Calculated properties

crystal; symmetry; case; method; remark; result
Hf2ZrTiN4Br4; Fmm2; sheet, 2 layers; HSEsol; doubtful; electron affinity (EA) 4.91 eV
As1 Mg3 P1; Pmm2, orthorhombic; -; HSE06@PBE; -; "computed widest gap in the density of states around EF 1.914 eV; computed energy gap between occupied and unoccupied states 1.914 eV"
2H epsilon-GaSe; -; 2D sheet, 4L; PBE+D3; -; me* 0.13 m_e
Ge1 Pd1 Pt1 Si1; Pmn21, orthorhombic; (100) surface, slab thickness = 3.6 Å; DFT (PBE); -; E_vac − EF 4.77 eV
Al2 Ni1 Ru1; Fm-3m, cubic; Au dopant on a Ni site, sublattice concentration 1/8; DFT-LDA; doubtful: it includes the strain energy of another functional's geometry; substitution energy 0.99 eV
PtAgCu2; Pmm2; -; PET-MAD-S 1.6 (machine-learned potential); -; "polycrystalline shear modulus in the Voigt-Reuss-Hill approximation 44.86 GPa; isotropic Young's modulus in the Voigt–Reuss–Hill (VRH) scheme 121.7 GPa; Voigt-Reuss-Hill Poisson ratio ν_VRH 0.356; longitudinal sound speed in the polycrystalline material 3.978 km/s; transverse acoustic velocity vT in polycrystalline form 1.880 km/s; Debye temperature ΘD from the average sound velocity 260.9 K"
ordered InSe0.5S0.5; P-3m1, trigonal; 2D sheet, 3L; rSCAN; doubtful; valence band maximum below the vacuum level 5.98 eV
Hf1 O2; P-3m1, trigonal; 2D sheet, 2L; DFT-LDA; -; valence band maximum below the vacuum level 8.18 eV
antifluorite K2O; Fm-3m, cubic; neutral vacancy on the K sublattice, 48-atom simulation cell; r2SCAN meta-GGA; -; "total spin moment per cell 1 Bohr magnetons; largest on-site spin moment 0.099 Bohr magnetons"
Al3 Ga2 In1 N6; P1, triclinic; Si dopant on a Ga site (site 2 of 2), sublattice concentration 1/4; PET-OMAD-S (machine-learned potential); -; substitution energy -1.14 eV
Mo2 S2 Se1 Te1; Pm, monoclinic; 2D sheet, 2L; SevenNet-0+D3(BJ) (machine-learned potential); -; cleavage energy Ecl 0.51 J/m^2
Mg4 O7 Zn3; C2/m, monoclinic; (001) surface, slab thickness = 13.4 Å; r²SCAN+D3(BJ)-ATM; -; valence band maximum below the vacuum level 5.50 eV